First-principles data

At the r²SCAN+rVV10 level, the band of the bend of SiH bonded to three Si (2 modes per cell) at the reacting site after the step Si-H* + HfI4 → Si-HfI3* + HI on H-terminated Si(100)-(2×1) (one H per dimer atom) (1.2 nm² cell) (remark: not checked against measurements; the product may have lower forms) shows a per-cell infrared absorption intensity for light polarized normal to the surface of 0.3 km/mol.
At the r²SCAN+rVV10 level, the band of the O-H stretch of OH bonded to Si (one mode per cell) at the reacting site after the step Al-O-H* + HfCl4 → Al-O-HfCl3* + HCl (earlier: AlMe3 monomer binds at O-H and loses Me as CH4, then H2O replaces the grafted group's Me with OH, releasing CH4 (twice)) on α-cristobalite SiO2(101) with 4.9 single silanols per nm² (1.6 nm² cell) (remark: not checked against measurements; the product may have lower forms) shows a per-cell infrared absorption intensity for light polarized normal to the surface of 10 km/mol.
According to r²SCAN+rVV10, the band of the In-O stretch of O bonded to In and Mo (mixed with the Mo-Cl stretch of Cl bonded to Mo; one mode per cell) at the reacting site after the step O-H* + MoO2Cl2 → O-MoO2Cl* + HCl on hydroxylated cubic bixbyite In2O3(111) at a bridging OH coverage of 3.4 per nm² (1.8 nm² cell) (remark: not checked against measurements; the product may have lower forms) has a per-cell infrared absorption intensity for light polarized normal to the surface of 8.0 km/mol.